Computed values

We ran r2SCAN+rVV10 on Li7Ag5S6 [C2] and found that its formation energy per atom is -0.89 eV per atom. We ran r2SCAN+rVV10 on vacancy-ordered double perovskite Cs2PtBr6 [Fm-3m] and found that its formation energy per atom is -1.24 eV per atom. We ran r2SCAN+rVV10 on monoclinic KLu(CO$_{3}$)$_{2}$ [C2/c, no. 15] and found that its formation energy per atom is -2.34 eV per atom. When SrGaGe2 [P-3m1] is calculated with r²SCAN, the formation energy per atom is -0.46 eV per atom. We ran r²SCAN on MgCu2Be3 [P6/mmm] and found that its formation energy per atom is -0.07 eV per atom. When Mg2NiMnO4 [P4/mmm] is calculated with PBE, the formation energy per atom is -1.81 eV per atom. We ran r²SCAN on KAuF4 [I4/mcm] (no spin) and found that its formation energy per atom is -1.97 eV per atom. We ran r2SCAN+D4 on TiNbI5 [P-1] and found that its formation energy per atom is -0.78 eV per atom. When BaSr2S3 [P63/mmc] is calculated with r2SCAN+rVV10, the formation energy per atom is -2.45 eV per atom. When monoclinic FeIrS$_{4}$ [P2$_{1}$/c, no. 14] is calculated with r²SCAN, the formation energy per atom is -0.44 eV per atom. We ran r2SCAN+rVV10 on CsNbI3 [P-6m2] and found that its formation energy per atom is -1.03 eV per atom. When rhombohedral NaHg$_{4}$As$_{3}$ [R$\bar{3}$m, no. 166] is calculated with r²SCAN, the formation energy per atom is -0.03 eV per atom. When CdMnV2O6 [C2/m] is calculated with r2SCAN+U, the formation energy per atom is -2.18 eV per atom. We ran r²SCAN on orthorhombic Ni(CN)$_{2}$ [Fmm2, no. 42] and found that its formation energy per atom is 0.29 eV per atom. Experiment gives Ni(CN)2 (phase not stated) a formation enthalpy of 30.5 kcal/mol (298 K, precipitated). We ran rev-vdW-DF2 on trigonal Ge$_{4}$S$_{3}$Cl$_{2}$ [P$\bar{3}$m1, no. 164] and found that its formation energy per atom is -0.49 eV per atom. We ran PBE on cubic Ru$_{2}$NbSn [Fm$\bar{3}$m, no. 225] and found that its formation energy per atom is -0.21 eV per atom. We ran PBE on orthorhombic Sc$_{2}$HfO$_{5}$ [Cmcm, no. 63] and found that its formation energy per atom is -3.52 eV per atom. When tetragonal YThW$_{2}$N$_{6}$ [I$\bar{4}$2m, no. 121] is calculated with r²SCAN, the formation energy per atom is -1.23 eV per atom. When monoclinic Li$_{2}$NbH$_{7}$ [P2$_{1}$/m, no. 11] is calculated with r²SCAN, the formation energy per atom is -0.27 eV per atom. When GdMg8Ru [P4/mmm] is calculated with r²SCAN, the formation energy per atom is -0.04 eV per atom. When orthorhombic sodium trifluoromanganate [Pna2$_{1}$, no. 33] is calculated with r2SCAN+U, the formation energy per atom is -2.97 eV per atom. We ran r²SCAN on orthorhombic Rb$_{2}$TlInH$_{4}$ [Amm2, no. 38] and found that its formation energy per atom is -0.16 eV per atom. We ran PBE on Ru3Sn7 [Im-3m] and found that its formation energy per atom is -0.18 eV per atom. When Li4PbSnS4 [P3m1] is calculated with HSEsol, the formation energy per atom is -1.04 eV per atom. When monoclinic KCr$_{5}$Te$_{6}$Se$_{2}$ [C2/m, no. 12] is calculated with r²SCAN, the formation energy per atom is -0.68 eV per atom. We ran r²SCAN on orthorhombic CdMnS$_{2}$ [Pna2$_{1}$, no. 33] and found that its formation energy per atom is -0.96 eV per atom. We ran r²SCAN on CoCuBe4 [F-43m] and found that its formation energy per atom is -0.12 eV per atom. We ran r2SCAN0 on cubic Rb$_{2}$TlScF$_{6}$ [Fm$\bar{3}$m, no. 225] and found that its formation energy per atom is -3.37 eV per atom. We ran r²SCAN on orthorhombic LaPtZn$_{2}$ [Cmcm, no. 63] and found that its formation energy per atom is -0.77 eV per atom. We ran r²SCAN on tetragonal NpCuPO [P4/nmm, no. 129] and found that its formation energy per atom is -1.90 eV per atom. When La4Au3Zn4Si3 [Amm2] is calculated with r²SCAN, the formation energy per atom is -0.71 eV per atom. We ran r²SCAN on monoclinic KPrP$_{4}$O$_{12}$ [P2$_{1}$, no. 4] and found that its formation energy per atom is -2.65 eV per atom.